Computed values

crystal & system & method & shortest interfacial O-Ru bond, adsorbate O to substrate Ru [angstrom] & shortest interfacial C-Ru bond, adsorbate C to substrate Ru [angstrom] & largest adsorption-induced change in C-O bond length [angstrom] & largest adsorption-induced change in C-H bond length [angstrom] \\
\hline
HCHO on unpassivated, bare Ru(0001) & molecularly adsorbed at 0.99 per nm² & r2SCAN+rVV10 & 2.12 & 2.12 & 0.207 & -0.013 \\